r²SCAN with HSE06 band edges gives a-HfSiO₄ with an OsTi metal gate (remark: a learned potential made the glass; doubtful) a Schottky barrier to the valence band of 4.76 eV.

r²SCAN with HSE06 band edges predicts that a-HfO₂ with an Au₃Pt metal gate (remark: a learned potential made the glass; doubtful) has a Schottky barrier to the valence band of 2.89 eV.

r²SCAN with HSE06 band edges gives a-SiO₂ with a Mg₃Ba metal gate (remark: a learned potential made the glass; doubtful) a Schottky barrier to the valence band of 6.33 eV.

r²SCAN+rVV10 with HSE06 band edges gives monolayer PbI2 on TiN(100) (remark: this method failed a lab check: a barrier's change between two contacts, against spectra) a Schottky barrier to the valence band of 3.19 eV.

r²SCAN+rVV10 with HSE06 band edges gives a B2 NdCd(111) contact on trigonal SiO₂(10-10) (remark: this method failed a lab check: a barrier's change between two metals on one substrate; 4f levels left out) a Schottky barrier to the valence band of 5.41 eV.

r²SCAN with HSE06 band edges predicts that a-Al₂O₃ with a CoTa metal gate (remark: a learned potential made the glass; doubtful) has a Schottky barrier to the valence band of 4.52 eV.

r²SCAN with hybrid band edges predicts that an a-Hf₀.₆Nd₀.₄O₁.₁N₀.₄₇ gate dielectric on 4H-SiC (remark: a learned potential made the glass; 4f levels left out) has a hole barrier height of 1.04 eV.

r²SCAN with HSE06 band edges predicts that Pt3Ti on amorphous Al2O3 (remark: a learned potential made the glass; doubtful) has a Schottky barrier to the valence band of 3.49 eV.

r²SCAN with hybrid band edges gives amorphous Al0.7Si0.3O0.66N0.66 on 4H-SiC (remark: a learned potential made the glass) a hole barrier height of 1.27 eV.

r²SCAN with HSE06 band edges gives a-SiO₂ with a MgTa metal gate (remark: a learned potential made the glass; doubtful) a Schottky barrier to the valence band of 5.88 eV.

r²SCAN with HSE06 band edges gives a-HfSiO₄ with a PtRu metal gate (remark: a learned potential made the glass; doubtful) a Schottky barrier to the valence band of 3.63 eV.

r²SCAN with HSE06 band edges predicts that a-HfO₂ with an AuW metal gate (remark: a learned potential made the glass; doubtful) has a Schottky barrier to the valence band of 3.38 eV.